Simulation summary

Formula	Space group	Method	Remark	Enthalpy of mixing ΔH_mix from the I4/mcm end members SrHfO3 and SrZrO3 [meV/atom]
Sr2HfZrO6	I4/m	WC	doubtful: it includes the strain energy of another functional's geometry	-0.030